Calculated properties

[PBEsol on HSE06 geometries] aluminium nitride (AlN), Sc on the Al site next to B on the Al site, charge -1, spin 1/2, about C1 symmetry, nucleus: N with 4 Al at 1.89 to 1.94 Å and 1 Sc at 2.86 Å, 2.86 Å from the atom with the most spin: ¹⁴N Fermi contact hyperfine constant = 24.8 MHz, nitrogen-14 anisotropic hyperfine parameter (A∥ − a)/2 = 0.78 MHz, ¹⁴N quadrupole coupling constant e²qQ/h = 0.61 MHz, net unpaired spin inside the atomic Voronoi polyhedron = 0.035 electrons
[r2SCAN on r2SCAN+rVV10 geometries] clean Co(0001), Si atom (bonded to H and 3 N) of intact adsorbed SiH(NMe2)3, coverage 1.19 per nm² (remark: at best metastable, as a reacted form is lower): ground-state q_Bader(Si) = 2.95 e, Bader charge of Si with the core hole (hole charge included) = 2.54 e, change in adsorbate Bader electron population from the ground state to the core-hole state (overestimates electron transfer) = 0.54
[PBEsol on r2SCAN+rVV10 geometries] MFM capacitor at V = 0 (film: Pca21 Hf0.5Zr0.5O2 (001), both electrodes: W (110)), 8 cation planes thick, ordered alloy, bcc W strained to fit the film, abrupt single-domain model, polarization counted from cubic fluorite, with Pt in place of the metal of the electrode's first plane at its top interface, polarized toward the top interface (remark: not checked against measurements; an electrode reconstructed): out-of-plane electric field in the film (negative when opposite to the polarization) = 7.5 MV/cm
[DFT (r2SCAN)] Al2Sc (space group Fd-3m), free-standing 0.62 nm diameter [110] nanowire, 9 atoms per repeat, as Al6Sc3 (remark: magnetic here, unlike the bulk, perhaps spuriously; functionals differ widely on its moments): max. site magnetic moment = 0.49 μB, lowest signed atom-resolved magnetic moment (positive along the largest moment) = -0.02 μB, signed sum of atomic magnetic moments in the 9-atom cell = 0.73 μB
[hybrid DFT (HSE06)] elemental silicon (Si), Sn on a lattice site next to Ga on a lattice site, in its lowest form at each charge (remark: the pair may not be bound): hydrostatic strain-induced shift in formation energy for charge state q = -1 at ΔV/V = -1.5%, with EF at the valence band maximum = 134 meV, hydrostatic strain-induced shift in formation energy for charge state q = -1 at ΔV/V = +1.5%, with EF at the valence band maximum = -132 meV, strain-induced change in formation energy of the defect in charge state -1 with the Fermi level at the valence band maximum, most favourable orientation, (001) biaxial strain of -2% = 125 meV, strain-induced change in formation energy of the defect in charge state -1 with the Fermi level at the valence band maximum, most favourable orientation, (001) biaxial strain of +2% = -394 meV, formation energy at -1% strain under [110] uniaxial stress relative to the unstrained crystal, charge state -1, energetically most favourable orientation, Fermi level at the valence band maximum = -24 meV, formation energy at +1% strain under [110] uniaxial stress relative to the unstrained crystal, charge state -1, energetically most favourable orientation, Fermi level at the valence band maximum = -94 meV
[hybrid DFT (HSE06)] ordered Hf0.5Zr0.5O2 (space group No. 7), Ta on the Hf site, polar orthorhombic phase, Hf and Zr in alternate (001) planes, charge 0, spin 1/2, about C1 symmetry, nucleus: Ta with 7 O at 2.03 to 2.27 Å, part of the defect and with the most spin (remark: transition-metal guests' couplings missed their lab check; much of the isotropic part may be the PAW potential's error; the PAW potential made test molecules' isotropic parts too large; the orbital term is left out, and may be large; the isotropic part lacks core polarization; in a test radical the isotropic part was over 25% off the all-electron value): Fermi contact term of the ¹⁸¹Ta hyperfine coupling = -467 MHz
[PBEsol ΔSCF on r2SCAN+rVV10 geometries] clean Mo(110), surface Mo atom (bonded to 10 Mo, and to N of the adsorbate; 0.1 Å above the adsorbate-free surface's top heavy atom; one of 3 alike) beside intact adsorbed NH, coverage 0.89 per nm²: Mo 3d5/2 BE (vs. EF, one-point calibration to experiment) = 227.88 eV, Mo 3d5/2 chemical shift referenced to the substrate's own Mo 3d5/2 line = -0.02 eV
[transition-state theory on HSE06-D3(BJ)//r2SCAN+rVV10] amorphous SiO2 with 4.1 F/nm², ligand transfer F* + SiCl3(CH3) → Cl* + SiFCl2(CH3), which hands Cl to a top Si atom (originally bonded to 3 O and 1 F), 1.45 nm² cell (remark: r2SCAN+rVV10 missed its lab check on barriers; one patch of a glass that a learned potential made; the surface is metastable, as it has a lower form): lg(r/s⁻¹) per free surface site at 150 °C, starting from the gas at a pressure of 1 Torr = -17.3, lg(r/s⁻¹) per free surface site at 250 °C, starting from the gas at a pressure of 1 Torr = -14.0, lg(r/s⁻¹) per free surface site at 350 °C, starting from the gas at a pressure of 1 Torr = -11.6, log10 of the rate coefficient in s⁻¹ for crossing the activation barrier from the adsorbed state, 150 °C = -12.3, log10 of the rate coefficient in s⁻¹ for crossing the activation barrier from the adsorbed state, 250 °C = -7.8, log10 of the rate coefficient in s⁻¹ for crossing the activation barrier from the adsorbed state, 350 °C = -4.7